First-principles data

| crystal | symmetry | case | functional | tensile surface stress averaged over directions [N/m] |
|---|---|---|---|---|
| monoclinic V5Te8 | C2/m | (11-1) facet, terminated by 2 Te over V2Te2 | r2SCAN+rVV10 | 0.6 |
| tetragonal EuLi2GeS4 | I-42m | (101) facet, terminated by half a plane of Eu over S | r2SCAN meta-GGA | 0.1 |
| triclinic RbSbBrF3 | P-1 | (001) facet, terminated by Br over Sb | r2SCAN meta-GGA | 0.1 |
| L21 InAu2Y | - | (110) facet, terminated by InAu2Y over InAu2Y | r2SCAN meta-GGA | 2.0 |
| tetragonal Al2Ga2Yb | I4/mmm | (001) facet, terminated by half a plane of Yb over Ga | r2SCAN meta-GGA | 2.2 |
| cubic V3Te | Pm-3n | (111) facet, terminated by half a plane of V over Te | r2SCAN meta-GGA | 2.1 |
| BaPd2As2 | P4/mmm | (100) surface, ending in half a plane of PdAs2 over BaPd | r2SCAN meta-GGA | 0.3 |
| rhombohedral InHg | R-3m | (01-12) facet, terminated by InHg over InHg | r2SCAN meta-GGA | 0.8 |